At the level of a mean-field microkinetic model on r2SCAN+rVV10//rev-vdW-DF2 (worse than guessing on published processes), the thermal ALD cycle PtF6 / purge / HCOOH / purge for Pt on Pt(111) (doses: 10 Pa for 2 s then 100 Pa for 10 s, with 5 s purges) (remark: this model missed its lab check; no growth of Pt; that may be false, as this functional puts deposition too far uphill) shows a net Pt growth per cycle (300 °C) of 0.00 atoms/nm².